Computed values

At the ωB97X-D3(BJ) level, the gas-phase reaction HfCpCl3 + cyclo[NHSiH2NHSiH2] → Hf(cyclo[NSiH2NHSiH2])Cl3 + CpH (second reactant: a molecular model of a silazane ring of two Si; surface modeled: silicon nitride) shows a first reactant's reacting Hf–C bond length of 2.47 Å, a Hf–C Mayer bond order in the first reactant (reacting bond) of 1.82 and a Hirshfeld stockholder charge of the first reactant's hafnium atom of 0.56 e.

According to HISS, Ir(Ga) in gallium nitride (GaN) (net magnetization 0 μB (q = +2), 1 μB (q = +1)) has a mass-weighted atomic displacement between the relaxed +2 and +1 charge states of 1.63 amu^½ Å and a largest single-atom relaxation between charge states +2 and +1 of 0.13 Å.

According to collision-limit rate theory on ωB97M-V//ωB97X-D3(BJ), the vapor-phase oxidative addition (OA) step Pt(CH₃)₂ + SiH₂Cl₂ → PtH(SiHCl₂)(CH₃)₂ (remark: this method missed its lab check on rates; no saddle was found, and the real rate may be far lower; a species has a lower, rearranged form; may be far slower at low pressure; the bond is only partly broken in the product) has a common logarithm of an upper bound on the second-order rate coefficient in cm³ molecule⁻¹ s⁻¹ at 100 °C in the infinite-pressure limit of -9.6, a common logarithm of an upper bound on the second-order rate coefficient in cm³ molecule⁻¹ s⁻¹ at 200 °C in the infinite-pressure limit of -9.5, a common logarithm of an upper bound on the second-order rate coefficient in cm³ molecule⁻¹ s⁻¹ at 300 °C in the infinite-pressure limit of -9.5 and a common logarithm of an upper bound on the second-order rate coefficient in cm³ molecule⁻¹ s⁻¹ at 400 °C in the infinite-pressure limit of -9.5.

According to PBE0-D3(BJ)//ωB97X-D3(BJ), the gas-phase dissociative electron attachment e⁻ + SiFClI → SiFI + Cl⁻ (remark: not checked against measurements) has a thermodynamic threshold energy at 0 K of -0.52 eV.

At the ωB97X-D3(BJ) level, gaseous Hf(O)H⁺ (triplet, rearranged, cation of: hydridooxohafnium) shows an E_ZPE of 0.344 eV.

According to PBE0-D3(BJ)//ωB97X-D3(BJ), the gas-phase ion-pair formation e⁻ + IF7 → IF6⁺ + F⁻ + e⁻ (remark: not checked against measurements) has a thermodynamic threshold energy at 0 K of 8.61 eV.

At the DD-PBE0 level, amorphous indium gallium zinc oxide (In:Ga:Zn = 1:2:1 in atomic ratio) with interstitial fluorine (site occupied as fluoride at defect charge -1, F bound 2.01 Å from Ga and 2.40 Å from In, electron chemical potential at the CBM, ½F₂ reference state) (remark: a learned potential made the glass; not checked against measurements; one site in one model) shows an energy of formation for charge state -1 of -3.66 eV.

According to PBE0-D3(BJ)//ωB97X-D3(BJ), the gas-phase dissociative electron attachment e⁻ + InH(OMe)2 → InH(OMe)⁻ + OCH3 (remark: not checked against measurements) has a thermodynamic threshold energy at 0 K of 1.13 eV.

According to r²SCAN, V_OH defect (one H inside an O vacancy) in a-In-Ga-Zn-O with In:Ga:Zn = 4:1:1 (H attached to In (1.79 Å) and a second In (2.39 Å), 2.62 Å from the closest O, charge state q = +1) (remark: a learned potential made the glass; this method's wavenumbers just missed their lab check) has an ω_max of H (harmonic) of 1565 cm^-1 and a Bader net charge on hydrogen of -0.44 e.

At the scalar-relativistic r2SCAN level, a two-atom system of uncharged Al and Sn in free space (stationary Sn atom bombarded by Al at the stated lab energy, classical treatment, repulsive wall only, lowest state found) (remark: not checked against measurements) shows a nuclear stopping cross section at 123 eV of 142 eV Å², a nuclear stopping cross section at 368 eV of 258 eV Å² and a nuclear stopping cross section at 1227 eV of 435 eV Å².

At the DD-r2SCAN level, Re on Zr's site in monoclinic ZrO2 (space group P21/c) (net spin 1 μB at charge -2 and 0 μB at charge -3) (remark: one charge is never the lowest (negative U); the spin is unsure; such values missed their lab check) shows a vertical photoionization energy for electron emission from charge state -3 of 1.77 eV.

According to scalar-relativistic r2SCAN, an isolated pair of neutral Li and Br atoms (lowest electronic state found, positive if the Br end is positive) has an electric dipole moment at an internuclear distance of 1.4 Å of -4.54 D, an electric dipole moment at an internuclear distance of 1.5 Å of -4.78 D, an electric dipole moment at an internuclear distance of 1.6 Å of -5.07 D and an electric dipole moment at an internuclear distance of 1.8 Å of -5.72 D.

At the optB88-vdW//rev-vdW-DF2 level, SiCl₂N(CH₃)₂ on Si-terminated TiSi(210) (b < c < a setting) (remark: the same calculation in rev-vdW-DF2 missed its lab check) shows a formation energy with gas-phase CH₄, NH₃, SiH₄, HCl and H₂ molecules as reference of -2.13 eV.

At the transition-state theory on r2SCAN+rVV10 level, tricarbonyl(trimethylenemethane)ruthenium adsorbed on a full inhibitor layer of butylphosphonic acid (bound by BuPO3H2 + OH* → PC4H10O3* + H2O; 3.4 per nm²), less one molecule per cell, on a-TiO₂ with an OH site density of 4.1 sites/nm² (surface cell area 1.46 nm², p = 10 Pa) (remark: not checked against measurements; a better pose may have been missed; one patch of a glass that a learned potential made; the reference layer relaxed to a lower form; with estimated vibrations) shows a log10 θ_eq of the intact molecule at 250 °C, neglecting reactions of -9.3.

According to binary-encounter-Bethe (BEB) theory on Hartree-Fock orbitals with an ωB97M-V threshold, gaseous HfPh(OMe)3 (name: trimethoxo(phenyl)hafnium) (remark: not checked against measurements; Hartree-Fock's electronic state may differ from DFT's) has a σ_ion (total, electron impact, 10 eV) of 0.619 Å², a σ_ion (total, electron impact, 12 eV) of 1.63 Å², a σ_ion (total, electron impact, 15 eV) of 4.37 Å², a σ_ion (total, electron impact, 20 eV) of 10.1 Å², a σ_ion (total, electron impact, 30 eV) of 19.2 Å² and a σ_ion (total, electron impact, 50 eV) of 27.1 Å².

At the rev-vdW-DF2 level, the surface reaction cyclo[CH(SiCl)CHCHCHCH]* → cyclo[CH(Si)CHCHCHCH]* + Cl* on a CsCl-type RuSi(110) surface terminated by both Ru and Si (remark: not checked against measurements) shows a reaction energy with each species adsorbed separately of 0.84 eV.

According to ωB97M-V/SMD//B3LYP-D4, the aqueous cleavage of the Si-O bond of Si(OH)-O at a corner of the prism Si6O9, on the edge between its two triangles, whose other corners bear H (a cluster model of SiO2) by HF2⁻ (with 3 extra explicit water molecules and 1 M etchant, via an associative route other than the lowest route identified) (remark: this method missed its lab check) has an overall free-energy barrier ΔG‡ (25 °C, largest climb from the reactants or any earlier minimum) of 53.0 kJ/mol.

At the rev-vdW-DF2 level, AlH(CH₃) adsorbed on the (110) facet of Al₃Ta with Al as the terminating layer shows a minimum Al-Al bond length between adsorbate and surface of 2.63 Å, a shortest interfacial Al–Ta bond, adsorbate Al to surface Ta of 2.69 Å, a shortest interfacial H–Al bond, adsorbate H to surface Al of 1.74 Å, a d(Al–C) in the adsorbate of 1.97 Å, a d(C–H) in the adsorbate of 1.10 Å and a d(Al–H) in the adsorbate of 1.80 Å.

According to r2SCAN on r2SCAN+rVV10 geometries, intact adsorbed tBuNH2 on NiAl(110) (clean surface) (at a coverage of 1.08/nm²) has a Φ_(surface+adsorbate) of 3.52 eV.

At the optB88-vdW//rev-vdW-DF2 level, the reaction Co(CH2CHCH)(CO)3* → Co(CO)3* + CH2CHCH* on Al/Co-terminated CoAl(110) (remark: the same calculation in rev-vdW-DF2 missed its lab check; the program warned about an electronic state) shows a forward barrier E_a,fwd, referenced to the adsorbed reactant of 0.04 eV.

At the PBEsol on r2SCAN geometries level, an additional sodium atom in the amorphous SrTiO₃ matrix (Fermi level in the centre of the gap) (remark: not checked against measurements; a learned potential made the glass) shows a stable charge state q of 1 e.

According to transition-state theory on optB88-vdW//r2SCAN+rVV10, bis(cyclopentadienyl)dihydridomolybdenum adsorbed on a full inhibitor layer of (dimethylamino)trimethylsilane (bound by SiMe3(NMe2) + H* → SiC3H9* + C2H7N; 2.8 per nm²), less one molecule per cell, on a-SiO₂ with an OH site density of 4.1 sites/nm² (1.45 nm² supercell) (remark: not checked against measurements; one patch of a glass that a learned potential made; the slab has a lower form; with estimated vibrations) has an activation energy of non-dissociative desorption at 250 °C (Arrhenius) of 0.82 eV, a log10 k_des (k_des in s⁻¹) for desorption of the intact molecule at 150 °C of 7.3, a log10 k_des (k_des in s⁻¹) for desorption of the intact molecule at 250 °C of 9.2 and a log10 k_des (k_des in s⁻¹) for desorption of the intact molecule at 350 °C of 10.4.

At the rev-vdW-DF2//r2SCAN+rVV10 level, the reaction In (adatom) + Al (top layer) → In (top layer) + Al (adatom) (an adatom's exchange into the top layer) on unpassivated clean AlN(101̄0) surface (1.23 nm² surface cell) (remark: not checked against measurements) shows an activation energy barrier (E_a) of 2.81 eV and a reverse activation energy of 0.63 eV.

At the DFT-LDA level, rutile TiO2 with 1 Al for Ti and 1 F for O in 8 formula units (lowest arrangement found, (001) film at 0% biaxial strain, space group Cm, the ideal rutile cell's axes a ≤ b) (remark: the same calculation in r2SCAN+rVV10 missed its lab check; r2SCAN+rVV10 missed a lab check of how strain shifts anatase's soft mode; undoped rutile TiO2 comes out much too soft) shows a frequency of the soft mode polarized along a of 67 cm^-1, a soft-mode frequency (E ∥ b) of 67 cm^-1, a wavenumber of the soft transverse optical phonon polarised along c of 122 cm^-1, a fractional soft-mode contribution to ε_ion along a of 0.18, a ratio of the soft-mode dielectric strength to the ionic permittivity along b of 0.18 and a Δε_soft/ε_ion along c of 0.62.